Calculated properties

compound & space group & system & method & lowest optical phonon at the zone centre (negative if imaginary) [cm⁻¹] \\
\hline
tetragonal C$_{4}$Ca$_{3}$Fe$_{4}$La & I4mm, no. 107 & - & MACE-MPA-0 (machine-learned potential) & 75.52 \\
tetragonal GeSbV & I4mm, no. 107 & - & N12 & 153.2 \\
trigonal CoO$_{6}$PbRu & P312, no. 149 & P = 4 GPa & MACE-MPA-0 (machine-learned potential) & 68.41 \\
rhombohedral Ge$_{4}$Sn & R3m, no. 160 & +0.8% strain applied along the [0001] axis & PBEsol & 36.50 \\